Compound & Space group & Case & Theory & Remark & Result \\
\hline
TiRuNiZn & Pmmm & - & vdW-DF & - & mean density of states in a window of roughly ±0.2 eV centred on E$_F$ 0.243 states/eV per atom; mean magnitude of the group velocity on the Fermi surface 3.660 10⁵ m/s \\
Cr3Si-type Mo$_3$Sn & - & -3% biaxial strain in the (001) plane, other dimensions held & PBEsol & - & mean density of states in a window of roughly ±0.2 eV centred on E$_F$ 0.564 states/eV per atom; strain-induced change in total energy 56.89 meV atom⁻¹; mean in-plane normal stress in the tension-positive convention -20.28 GPa \\
TaNi$_2$ & Cmmm & on the lattice of TaRh2 & HSE06 & - & mean density of states in a window of roughly ±0.2 eV centred on E$_F$ 0.811 states/eV per atom \\
MnNi$_3$Ga$_2$ & P$\bar{3}$m1 & +1.5% biaxial strain in the (0001) plane, other dimensions held & PBEsol & - & mean density of states in a window of roughly ±0.2 eV centred on E$_F$ 0.608 states/eV per atom; spin polarization around the Fermi energy -26.65 %; highest spin magnetic moment among all atomic sites 3.345 Bohr magnetons; strain-induced change in total energy 6.899 meV atom⁻¹; mean in-plane normal stress in the tension-positive convention 5.989 GPa \\
MgZrRuCu & P4mm & - & TM & doubtful & mean density of states in a window of roughly ±0.2 eV centred on E$_F$ 0.673 states/eV per atom; mean magnitude of the group velocity on the Fermi surface 3.237 10⁵ m/s \\
LaIr$_2$In$_2$ & I4/mmm & - & vdW-DF3-opt2 & - & mean density of states in a window of roughly ±0.2 eV centred on E$_F$ 0.541 states/eV per atom \\
Zr2S & P63/mmc & - & PBEsol & - & mean density of states in a window of roughly ±0.2 eV centred on E$_F$ 0.435 states/eV per atom; directionally averaged bare plasma frequency 2.733 eV; free-carrier plasma energy in the ab plane 2.532 eV; ω$_p$ ∥ c 3.096 eV; direction-averaged ρλ 25.65 10⁻¹⁶ Ω m²; ρ$_{0λ}$ within the basal plane 28.70 10⁻¹⁶ Ω m² \\
NiAs-type TiSe & P6$_3$/mmc & -1% biaxial strain in the (11-20) plane & PBEsol & - & mean density of states in a window of roughly ±0.2 eV centred on E$_F$ 0.566 states/eV per atom; mean magnitude of the group velocity on the Fermi surface 2.484 10⁵ m/s; strain-induced change in total energy 2.401 meV atom⁻¹; mean in-plane normal stress in the tension-positive convention -2.393 GPa \\
Zr$_2$Ru & P$\bar{3}$m1 & - & HSE06 & - & mean density of states in a window of roughly ±0.2 eV centred on E$_F$ 0.995 states/eV per atom \\
Pt2Mo-type VNi2 & Immm & +1% uniaxial strain along [001] & r2SCAN & - & mean density of states in a window of roughly ±0.2 eV centred on E$_F$ 0.819 states/eV per atom; mean magnitude of the group velocity on the Fermi surface 3.583 10⁵ m/s; strain-induced change in total energy 0.910 meV atom⁻¹; uniaxial stress (+ tensile, − compressive) 2.639 GPa \\
Hf$_2$V$_3$Mn & R$\bar{3}$m & - & MS0 & - & mean density of states in a window of roughly ±0.2 eV centred on E$_F$ 1.049 states/eV per atom \\
VAl$_2$ & Cmmm & on the lattice of TiAl2 & WC & - & mean density of states in a window of roughly ±0.2 eV centred on E$_F$ 0.827 states/eV per atom \\